Calculated properties

Q: What does HSE06 hybrid DFT give for Cs2TaF2Br4 (space group C2/m, No. 12) (remark: doubtful: it includes the strain energy of another functional's geometry)?
A: The E_form is -2.1 eV per atom.

Task: estimate the rVV10 result for a freestanding sheet of ordered ZrSe0.5Te1.5 (space group P-3m1, No. 164) (2 layers).
Answer: work function 5.1 eV